compound, symmetry, case, theory, result
Gd3CdO, "R-3m, no. 166", uniaxial strain ε = -3% along [0001], PBEsol, magnetic moment 0.00 μB per atom
ZrHf2Ca2O8, "C2/m, no. 12", -, PBEsol, volume per atom 13.9 Å3/atom
Hf4C2AsSe, "P-6m2, no. 187", "(0001) biaxial strain, ε = -0.75%", TPSS, density of states N(E) averaged over approximately E_F ± 0.2 eV 0.308 states/eV per atom
CaSe, R-3m, -, vdW-DF-cx, hole eff. mass (directional harmonic avg.) 0.943 m_e